First-principles data

Rb2Au6Se3S (space group Cm) by PET-MAD-S 1.6 (machine-learned potential) → bulk modulus K 15 GPa
BaMgSnSe4 (space group P4/nbm) by PBEsol → bulk modulus K 24 GPa